Compound; Case; Functional; Remark; Result
reaction Sc(CH3CH(CH2)CH3)Cp2* → ScCp2* + CH3CH(CH2)CH3* on Al/Sc-terminated Al3Sc(111); -; harmonic transition-state theory on RPBE//rev-vdW-DF2; -; log10 of the reverse rate constant in s⁻¹ at 300 °C, per site at unit coverages 6.6
CCHCHCHC* → CHCHCHC* + C* on the Si/Ti-terminated C54-TiSi2(131) surface (a < b < c); -; harmonic transition-state theory on RPBE//rev-vdW-DF2; the surface itself rearranges; log10 of the reverse rate constant in s⁻¹ at 300 °C, per site at unit coverages 0.0
reaction H2* + I* → HI* + H* on Si-terminated hexagonal MoSi2(10-11); -; harmonic transition-state theory on r2SCAN+rVV10//rev-vdW-DF2; "the same calculation in rev-vdW-DF2 missed its lab check on barriers; DFT didn't follow the whole path"; log10 of the reverse rate constant in s⁻¹ at 300 °C, per site at unit coverages 9.6
Al(CH3)3F* dissociation to Al(CH3)3* + F* at the (321) surface of molybdenum; -; harmonic transition-state theory on rev-vdW-DF2; "this method missed its lab check on barriers; only an estimate, as no saddle converged"; log10 of the reverse rate constant in s⁻¹ at 300 °C, per site at unit coverages 2.4
N(CH3)3(a) → CH3N(CH2)CH3(a) + H(a) on the Al-terminated (110) face of Al3Ti; -; harmonic transition-state theory on r2SCAN+rVV10//rev-vdW-DF2; "the same calculation in rev-vdW-DF2 missed its lab check on barriers; a lower minimum than the products' lies just after the saddle"; log10 of the reverse rate constant in s⁻¹ at 300 °C, per site at unit coverages 2.2
the reaction SiCl2SiCl3* → SiCl3* + SiCl2* on Co/Si-terminated CoSi(100); -; harmonic transition-state theory on r2SCAN+rVV10//rev-vdW-DF2; "the same calculation in rev-vdW-DF2 missed its lab check on barriers; the saddle has no imaginary mode on a rigid slab; the barrier may be far too high, as the path may not begin at the reactant's lowest pose; the slab's lower magnetic state isn't used"; log10 of the reverse rate constant in s⁻¹ at 300 °C, per site at unit coverages 5.3
reaction step from Al(CH3)3* and WF6* to Al(CH3)3F* and WF5* on the W(110) facet; -; harmonic transition-state theory on optB88-vdW//rev-vdW-DF2; "the same calculation in rev-vdW-DF2 missed its lab check on barriers; a pose with a barely broken bond is lower; no saddle, as the path falls straight to the products; further bonds break past the saddle"; log10 of the reverse rate constant in s⁻¹ at 300 °C, per site at unit coverages -1.2
reaction RhO(Cp)* → RhO* + (Cp)* on Rh(211); -; harmonic transition-state theory on RPBE//rev-vdW-DF2; the saddle has no imaginary mode on a rigid slab; log10 of the reverse rate constant in s⁻¹ at 300 °C, per site at unit coverages 10.2
formation of MoO2Cl* and NH* from MoO2(NH)Cl* on the Mo/N-terminated (001) facet of β-phase Mo2N; -; harmonic transition-state theory on r2SCAN+rVV10//rev-vdW-DF2; the same calculation in rev-vdW-DF2 missed its lab check on barriers; log10 of the reverse rate constant in s⁻¹ at 300 °C, per site at unit coverages 5.0
the reaction SiCl3OCH3* → SiCl2OCH3* + Cl* on Si-terminated NbSi2(10-12); -; harmonic transition-state theory on RPBE//rev-vdW-DF2; DFT didn't follow the whole path; "log10 of the reverse rate constant in s⁻¹ at 300 °C, per site at unit coverages -4.0; log10 of the reactive sticking coefficient at 300 °C -16.2"
cleavage of adsorbed SiCl3N(C(CH3)(NCH3))(CH3) into surface-bound N,N'-dimethylacetamidinate and SiCl3 on the silicon-terminated (011) face of IrSi (axes chosen so that b < a < c); Me-amd: N,N'-dimethylacetamidinate; harmonic transition-state theory on r2SCAN+rVV10//rev-vdW-DF2; "the same calculation in rev-vdW-DF2 missed its lab check on barriers; only an estimate, as no saddle converged"; "log10 of the reverse rate constant in s⁻¹ at 300 °C, per site at unit coverages -9.0; log10 of the reactive sticking coefficient at 300 °C 0.0"
SiH3OH* dissociation to SiH2OH* + H* at the (10-11) surface of ruthenium; -; harmonic transition-state theory on r2SCAN+rVV10//rev-vdW-DF2; "the same calculation in rev-vdW-DF2 missed its lab check on barriers; it probably has a faster way to split; no saddle, as the path falls straight to the products; a reactant or product has no intact minimum; further bonds break past the saddle"; log10 of the reverse rate constant in s⁻¹ at 300 °C, per site at unit coverages 5.4
decomposition of adsorbed WCl5 to adsorbed WCl4 and adsorbed Cl on silicon-terminated tetragonal WSi2(112) with 14.5 extra silicon atoms preadsorbed per square nanometer; surface cell area 1.24 nm²; harmonic transition-state theory on optB88-vdW//rev-vdW-DF2; "the same calculation in rev-vdW-DF2 missed its lab check on clean surfaces' barriers; the surface itself rearranges; an adsorbed state may be short-lived; the search may have missed a lower arrangement of the layer"; log10 of the reverse rate constant in s⁻¹ at 300 °C, per site at unit coverages 1.7
the reaction AlBr2* → AlBr* + Br* on Al-terminated Al3Ta(110); -; harmonic transition-state theory on r2SCAN+rVV10//rev-vdW-DF2; "the same calculation in rev-vdW-DF2 missed its lab check on barriers; the surface itself rearranges"; log10 of the reverse rate constant in s⁻¹ at 300 °C, per site at unit coverages 11.7
the reaction COH* → OH* + C* on Ni/Si-terminated NiSi(111); -; harmonic transition-state theory on optB88-vdW//rev-vdW-DF2; "the same calculation in rev-vdW-DF2 missed its lab check on barriers; the surface itself rearranges"; log10 of the reverse rate constant in s⁻¹ at 300 °C, per site at unit coverages -3.3
elementary step *NO → *N + *O on the Si-terminated (111) surface of NiSi2; -; harmonic transition-state theory on RPBE//rev-vdW-DF2; -; log10 of the reverse rate constant in s⁻¹ at 300 °C, per site at unit coverages -2.4
H2(ad) → 2 H(ad) on Ir(111) (EtCp precoverage: 2.5 nm⁻²); surface cell area 1.61 nm²; harmonic transition-state theory on optB88-vdW//rev-vdW-DF2; "the same calculation in rev-vdW-DF2 missed its lab check on clean surfaces' barriers; the saddle is mainly another motion than the bond's breaking"; "log10 of the reverse rate constant in s⁻¹ at 300 °C, per site at unit coverages 4.2; log10(sr) at 300 °C, with sr the reactive sticking coefficient without blocking by the layer -4.7"
splitting of AlH(CH3)F* into AlHF* + CH3* on the mixed aluminum/rhodium-terminated RhAl(110) surface; -; harmonic transition-state theory on optB88-vdW//rev-vdW-DF2; "the same calculation in rev-vdW-DF2 missed its lab check on barriers; a bond is so stretched that an adsorbate may be little more than its pieces"; log10 of the reverse rate constant in s⁻¹ at 300 °C, per site at unit coverages 9.5
the reaction Al(acac)I2* → Al(acac)I* + I* on Al-terminated θ-CuAl2(001); acac: acetylacetonate; harmonic transition-state theory on optB88-vdW//rev-vdW-DF2; "the same calculation in rev-vdW-DF2 missed its lab check on barriers; the surface itself rearranges"; log10 of the reverse rate constant in s⁻¹ at 300 °C, per site at unit coverages 9.7
SiHF(a) → SiF(a) + H(a) on the Si-terminated (10-12) face of TaSi2; -; harmonic transition-state theory on optB88-vdW//rev-vdW-DF2; the same calculation in rev-vdW-DF2 missed its lab check on barriers; log10 of the reverse rate constant in s⁻¹ at 300 °C, per site at unit coverages 10.7
the reaction Co(acac)3* + H* → Co(acac)2* + Hacac* on Al/Co-terminated CoAl(110); Hacac: acetylacetone (enol), acac: acetylacetonate; harmonic transition-state theory on r2SCAN+rVV10//rev-vdW-DF2; "the same calculation in rev-vdW-DF2 missed its lab check on barriers; the energy of spin polarization is rev-vdW-DF2's; may be too high, as its change with spin is borrowed; DFT didn't follow the whole path; the slab's lower magnetic state isn't used"; log10 of the reverse rate constant in s⁻¹ at 300 °C, per site at unit coverages -4.3
the reaction SiN(CH3)2* → N(CH3)2* + Si* on Ni-terminated δ-Ni2Si(100) (axes b < a < c); -; harmonic transition-state theory on RPBE//rev-vdW-DF2; the surface itself rearranges; log10 of the reverse rate constant in s⁻¹ at 300 °C, per site at unit coverages 5.7
reaction AlH2(Cp)* → AlH2* + (Cp)* on Al-terminated γ-TiAl(110); -; harmonic transition-state theory on rev-vdW-DF2; this method missed its lab check on barriers; "log10 of the reverse rate constant in s⁻¹ at 300 °C, per site at unit coverages 9.9; log10 of the reactive sticking coefficient at 300 °C 0.0"